DFT results

r²SCAN gives Ag3BO3 in R32, rhombohedral (-1.2% axial strain in the [0001] direction) a cell parameter a of 10.11 angstrom, a lattice constant c of 3.146 angstrom, a mass density of 6.841 g cm⁻³, a mean nearest-neighbor separation of 1.719 angstrom, a smallest first-neighbour distance of boron of 1.375 angstrom and a largest B–ligand distance in the first coordination shell of 1.375 angstrom. As measured, unstrained Ag3BO3 (R32) has a = 9.873, c = 3.381 Å (single crystal, X-ray diffraction). LDA predicts that GeHfO4 in P21, monoclinic (remark: doubtful: it includes the strain energy of another functional's geometry) has an enthalpy of formation of -2.69 eV atom⁻¹. rev-vdW-DF2 predicts that MoTaSe4 in P-6m2, hexagonal has a calculated band gap of 0.00 eV. PET-OMat-S (machine-learned potential) gives Hg3SSeTe in P3m1, trigonal (under biaxial strain of +0.8% in the (0001) plane) an atomic volume of 31.8 A^3/atom. SevenNet-l3i5 (machine-learned potential) gives FeCo2Ni in I4/mmm, tetragonal (remark: without LO-TO splitting) a highest phonon wavenumber at q = 0 (without LO–TO splitting) of 298 cm-1. Stillinger-Weber (force field) predicts that Cd2SSe in P3m1, trigonal (under biaxial strain of +2.25% in the (0001) plane) (remark: without LO-TO splitting) has a highest phonon wavenumber at q = 0 (without LO–TO splitting) of 353 cm-1. SevenNet-0 (machine-learned potential) gives ScZrC2 in R-3m, rhombohedral a bulk modulus K of 205 GPa. HSE03 predicts that CdHgS2 in P3m1 (+2% uniaxial strain along [11-20], other dimensions held) has a calculated band gap of 0.86 eV. GGA-PBE gives K2AgFeF6 in Fm-3m, cubic (+2% axial strain along [111] at fixed cross-section) (remark: not the ground state) a max. atomic spin moment m_s of 4.097 μB, a ΔE vs. the undeformed cell of 1.327 meV atom⁻¹ and a σ_uniaxial (tensile > 0) of 1.013 GPa. GFN1-xTB (tight binding) gives SnSi2 in I4/mmm, tetragonal an energy difference ΔE with respect to the Imm2 phase of 70.70 meV atom⁻¹. WC gives WMoO6 in P4mm, tetragonal an atomic volume of 14.0 A^3/atom. GGA-PBEsol predicts that PdC in Fm-3m has a DOS within ~0.2 eV of E_F of 0.585 states/eV per atom and an average v_F of 5.810 10⁵ m/s. r²SCAN predicts that YAlN2 in P4/mmm (on the lattice of YScN2) has a calculated band gap of 0.33 eV. r²SCAN gives HfZr3O8 in Cmmm, orthorhombic an atomic volume of 12.8 A^3/atom. GGA-PBEsol predicts that MnFe2 in C2/m (+1.2% uniaxial strain along [001]) has a largest Mn–ligand distance in the first coordination shell of 2.491 angstrom and an average Poisson strain of -0.253 %. GGA-PBEsol gives K2BiSbF12 in Cmmm, orthorhombic (-1.5% axial strain in the [100] direction) an atomic volume of 17.6 A^3/atom. PBEsol+D3(BJ) predicts that Cs2SiSe3 in C2/m, monoclinic (sheared by +5.4% between the [001] and [010] axes) (remark: doubtful: the differences between the cells may be largely numerical noise or rounding) has a hole eff. mass (directional harmonic avg.) of 1.481 m_e. GGA-PBEsol gives Cs2Au2Br3Cl3 in Fmm2, orthorhombic an atomic volume of 31.2 A^3/atom. GGA-PBEsol gives a two-dimensional structure of CdZnF4 (uniaxial strain ε_xx = +1.2%, x ∥ shortest lattice vector) an E_vac − E_CBM of 4.82 eV. GGA-PBEsol gives vacancy-ordered double perovskite Rb2SnBr6 (under biaxial strain of +3% in the (110) plane) an atomic volume of 34.8 A^3/atom. GGA-PBE predicts that HfZrTi2N4 in Cccm, orthorhombic has a calculated band gap of 0.00 eV. revPBE gives Ni6InSn in P4/mmm, tetragonal a magnetic moment of 0.10 Bohr magnetons per atom. GGA-PBE predicts that Ti8BiO7 in Cmmm, orthorhombic (ε_biax = +2.4% in the (001) plane, all other strains zero) (remark: doubtful) has a ΔE vs. the undeformed cell of 15.61 meV atom⁻¹. GGA-PBE gives MnFePdNi5 in P4/mmm, tetragonal (remark: doubtful: it includes the strain energy of another functional's geometry) an enthalpy of formation of -0.12 eV atom⁻¹.